{"compound": "ZrSPo", "space_group": "Pnma, No. 62", "method": "HSE06+D3(BJ)", "calculated band gap [eV]": 0.00}
{"compound": "Li₃LaAs₂", "space_group": "P3̄m1, No. 164", "method": "GW (G₀W₀@HSE06)", "calculated band gap [eV]": 0.97}
{"compound": "Sr2LiAl7", "space_group": "P-4m2", "method": "HSE06", "calculated band gap [eV]": 0.00}
{"compound": "Mn₄GaAlN₂", "space_group": "P6̄m2, No. 187", "method": "r2SCAN", "calculated band gap [eV]": 0.00}
{"compound": "Ba₄Zn₂PNAs₂", "space_group": "Pm, No. 6", "system": "under biaxial strain of -1.5% in the (001) plane, other dimensions fixed", "method": "evGW0@PBEsol", "remark": "doubtful: the step to a band edge, which was taken from another method's bands, may not hold here", "calculated band gap [eV]": 1.01}
{"compound": "FeNi₆Ge", "space_group": "P4/mmm, No. 123", "system": "uniaxial [001] strain of +1.6%", "method": "PBEsol+DMFT", "calculated band gap [eV]": 0.00}
{"compound": "Ga5Al2Sb7", "space_group": "I-4m2", "system": "+1.2% uniaxial strain along [001]", "method": "r2SCAN-L", "calculated band gap [eV]": 0.56}
{"compound": "Ga2Al3B3P8", "space_group": "P-6m2", "method": "rev-vdW-DF2", "calculated band gap [eV]": 0.00}
{"compound": "Sr₂MnF₆", "space_group": "Cmce, No. 64", "system": "same cell size and shape as Sr₂CuF₆", "method": "GW (G₀W₀@r2SCAN)", "calculated band gap [eV]": 6.57}
{"compound": "Sn3C6Si5", "space_group": "R3m", "method": "PBEsol", "calculated band gap [eV]": 0.00}
{"compound": "Pt₅Al₃", "space_group": "Pbam, No. 55", "method": "HSE03", "calculated band gap [eV]": 0.00}
{"compound": "GeI3", "space_group": "R-3", "method": "GW (G₀W₀@r2SCAN)", "calculated band gap [eV]": 3.91}
{"compound": "xenon difluoride", "space_group": "Fm3̄m, No. 225", "method": "r2SCAN+D4", "calculated band gap [eV]": 0.00}
{"compound": "Lu8AsPS4", "space_group": "Amm2", "system": "on the lattice of Sc8AsPS4", "method": "PBEsol", "calculated band gap [eV]": 0.00}
{"compound": "Rb₂BaZn₂S₄", "space_group": "P1̄, No. 2", "method": "sX-LDA", "calculated band gap [eV]": 2.51}
{"compound": "Mg3Sn3Se2Te4", "space_group": "C2/m", "method": "PBEsol", "calculated band gap [eV]": 0.00}